crystal	space group	system	functional	remark	result	measured
MnGa3	P4_2/mnm, No. 136	(1 0 0) slab, 15.4 Å film	GGA-PBEsol	-	magnetic moment 0.2 μB/atom	-
LaOH	R-3m, No. 166	(11-20) slab, 10.0 Å film	HSE	-	distance between the film's outermost nuclei 8.144 Å; shortest distance between two atoms 2.282 Å	-
MgZn2S3	I-4m2	neutral Cu interstitial, 30-atom cell, from the pure elements	GGA-PBEsol	-	formation energy 2.7 eV	-
NaCl-type CeSb	-	Bi substitutional on Sb (Bi_Sb), 1 in 16	GGA-PBEsol	-	lattice constant a 6.272 Å; mean distance from the doped site to its 6 nearest neighbours 3.166 Å; change in volume per atom 0.380 %	-
Ti3Cu2O	P4132	(001) surface, 5.0 Å film	BEEF-vdW	doubtful: it includes the strain energy of another functional's geometry	surface energy 2.0 J/m2	-
Ru4Ni3	C2/m, No. 12	(1 0 0) slab, 8.5 Å film	GGA-PBEsol	-	calculated band gap 0.0 eV	-
Sc2Ir	Fd-3m, No. 227	W substitutional on Sc (W_Sc) (6-fold site), 1 in 16	optB86b-vdW	-	density of states within about 0.4 eV of the Fermi level 0.816 states/eV per atom	-
Hf2SSe3	Pmn2_1, No. 31	two-dimensional (2D) nanosheet, 1 layer	HSE06+D3	-	cleavage energy 0.2 J/m2	-
YTiSi2O7	C2	neutral Ti interstitial, 33-atom cell	r²SCAN	-	net spin moment of the cell 5 μB; largest spin moment on one atom 1.167 μB	-
C40 CrSi2	P6_222, No. 180	Li substitutional on Si (Li_Si), 1 in 18	GGA-PBEsol	-	calculated widest gap near the Fermi level 0.304 eV; calculated gap between filled and empty levels 0.000 eV	undoped CrSi2 (C40, P6222): band gap = 0.35 eV (thermal gap, resistivity and Hall effect)
scheelite DyVO4	-	(0 0 1) slab, 8.3 Å film	PET-OMat-S (machine-learned potential)	-	surface energy 0.6 J/m2	-
ZrTiSe4	P2/m, No. 10	Ce substitutional on Zr (Ce_Zr), 1 in 4	PET-OMat-S (machine-learned potential)	doubtful: it includes the strain energy of another functional's geometry	substitution energy -0.2 eV	-
Ba2VO4	P2_1/c, No. 14	Br substitutional on O (Br_O) (site 4 of 4), 1 in 16	GGA-PBEsol	-	density of states within about 0.4 eV of the Fermi level 0.340 states/eV per atom; spin polarisation near the Fermi level 83.76 %; net spin moment of the cell 5 μB	-
Cd2Mn3O8	C2/m	(110) surface, 5.0 Å film	HISS	not the ground state	magnetic moment 0.7 μB/atom	-
BaLaAs	Fmmm, No. 69	-	PET-OMat-S (machine-learned potential)	-	volume 34 Å³/atom	-
Ag2CuPSe4	I-4, No. 82	As substitutional on P (As_P), 1 in 5	HSE	doubtful: it includes the strain energy of another functional's geometry	substitution energy 0.3 eV	-
ZrTiW2Si8	C222, No. 21	neutral antisite Zr on the W sublattice (Zr_W), 24-atom cell	r²SCAN	-	mean outward shift of the defect site's first shell of neighbours 0.021 Å; largest shift of a host atom 0.064 Å	-
Ru4Pd2Ni2Si7Ge	Cm	-	GGA-PBEsol	-	density of states within about 0.4 eV of the Fermi level 0.328 states/eV per atom; energy of mixing from Ru2PdNiGe4 and Ru2PdNiSi4 in the Pm structure 5.483 meV/atom	-
Ta4FeP	P4/mcc, No. 124	Nb substitutional on Ta (Nb_Ta), 1 in 16	GGA-PBEsol	-	density of states within about 0.4 eV of the Fermi level 0.854 states/eV per atom	-
NaBi2	Fd-3m	K substituting for Na, 12.5% K	r²SCAN	doubtful: the k-mesh, or the interpolation on it, may be too coarse	mean distance from the doped site to its 16 nearest neighbours 3.975 Å; change in volume per atom -0.870 %	-
Sr5Pb3F	Fmmm	neutral Pb vacancy (9-fold site), 36-atom cell	r²SCAN	-	mean outward shift of the defect site's first shell of neighbours 0.039 Å; largest shift of a host atom 0.276 Å	-
TiRh2Al	I4/mmm	(100) surface, 6.2 Å film	GGA-PBEsol	-	surface energy 2.4 J/m2	-
Mg3ZnAl	C2/m	(001) surface, 8.3 Å film	GGA-PBEsol	-	surface energy 0.9 J/m2	-
Al4Ta2C5	C2/m	neutral Al vacancy (4-fold site), 33-atom cell	r²SCAN	-	density of states within about 0.4 eV of the Fermi level 0.281 states/eV per atom	-
Ba4PdZn3	Pmm2, No. 25	-	r²SCAN	-	density of states within about 0.4 eV of the Fermi level 0.828 states/eV per atom	-
KInP	C2/m, No. 12	neutral interstitial Li (Li_i), 36-atom cell	HSE	-	calculated widest gap near the Fermi level 0.963 eV; calculated gap between filled and empty levels 0.000 eV	-
Ta2NbW2Mo	I4mm, No. 107	-	N12	-	density of states within about 0.4 eV of the Fermi level 0.758 states/eV per atom; energy of mixing from Ta3W2Mo and Nb3W2Mo in the P4/mmm structure -0.176 meV/atom	-
CuRhSiS4	Imma, No. 74	-	mBEEF	-	calculated widest gap near the Fermi level 1.284 eV; calculated gap between filled and empty levels 1.284 eV	-
In3AlAs4	P3m1, No. 156	-	PET-OMAD-S (machine-learned potential)	-	volume 27 Å³/atom	-
Y3C	R-3m, No. 166	(11-20) slab, 8.9 Å film	r²SCAN	-	mean distance to the nearest neighbour 2.610 Å; distance between the film's outermost nuclei 7.227 Å; shortest distance between two atoms 2.278 Å	-
USi3	Pm-3m, No. 221	(3 1 1) slab, 12.0 Å film	N12	-	work function 3.7 eV	-
NiTi	Pnma	Mo substituting for Ti, 1 in 16	BEEF-vdW	doubtful: it includes the strain energy of another functional's geometry	substitution energy 1.0 eV	-